Calculated properties

* InMgSc₃(1 0 0) (space group Cmcm): r2SCAN meta-GGA E_surf 1.19 J m⁻²
* N₂TaZr(1 1 0) (space group P4/mmm): r2SCAN+rVV10 E_surf 1.68 J m⁻²
* HgRb₂SnTe₄(2 1 1) (space group I4̄2m): r2SCAN meta-GGA E_surf 0.24 J m⁻²
* Ca₂Cu₆Ge₆Tm(0 3 1) (space group Fmmm): r2SCAN meta-GGA E_surf 1.11 J m⁻²
* LaPtSi(5 0 2) (space group P2₁3): r2SCAN meta-GGA E_surf 1.27 J m⁻²
* Fe₂Ru₄Y₃(0 1 0) (space group P1̄): r2SCAN+rVV10 E_surf 2.21 J m⁻²
* Se₄Sn₃Sr(1 1 0) (space group Pm): r2SCAN meta-GGA E_surf 0.32 J m⁻²
* Nb10Ge7 (space group P-31m), (21-30) surface: r2SCAN meta-GGA (remark: perhaps lowered by a distortion) E_surf 1.97 J m⁻²
* α-magnesium arsenide(1 1 1): r2SCAN+rVV10 E_surf 0.69 J m⁻²
* Ga₃Y(202̄1) (space group P6₃/mmc): r2SCAN+rVV10 E_surf 1.22 J m⁻²
* Pd2Cu3 (space group P4/mmm), (105) surface: r2SCAN meta-GGA E_surf 1.64 J m⁻²
* Pt₆SmZr(1 1 1) (space group P4/mmm): r2SCAN meta-GGA E_surf 2.00 J m⁻²
* Ca₂SiZn₅(1 1 3) (space group Amm2): r2SCAN meta-GGA E_surf 0.92 J m⁻²
* Fe5Zn4 (space group I4/mmm), (411) surface: r2SCAN meta-GGA E_surf 1.76 J m⁻²
* BaCd₇Hg₁₆Mg₈S₃₂(1 0 2) (space group I4̄2m): r2SCAN meta-GGA E_surf 0.44 J m⁻²
* GeTi₂(101̄2) (space group P6₃/mmc): r2SCAN meta-GGA E_surf 1.78 J m⁻²